First-principles data

(101) surface of α-cristobalite SiO₂ with 4.9 Q³ silanols/nm², band of the O-H stretch of weakly hydrogen-bonded OH bonded to Si (one mode per cell) at the reacting site before the step O-MoCl4* + H2S → O-MoCl3(SH)* + HCl (earlier: MoCl5 binds at O-H and loses Cl as HCl), 1.6 nm² cell | rev-vdW-DF2 (remark: such values missed their lab check in r2SCAN+rVV10) | harmonic wavenumber 3538 cm-1